First-principles data

According to r2SCAN+rVV10 on r2SCAN geometries, (100) cleavage through a layer of substitutional Sc on Ti sites in TiN in Fm$\bar{3}$m, No. 225 (2.79 Sc/nm² (1 per 4 in-plane primitive cells), charge-neutral cell, cleaved between planes 2.12 Å apart, Ti and N in the outermost layer of both faces) (remark: not checked against measurements) has a change in relaxed work of separation per Sc atom (bulk-to-surface segregation energy, negative if embrittling) of -0.40 eV, a relative change in relaxed work of separation with respect to the pure crystal of -4.9 % and a relaxed W$_{sep}$ (total for the two surfaces) of 3.40 J m⁻².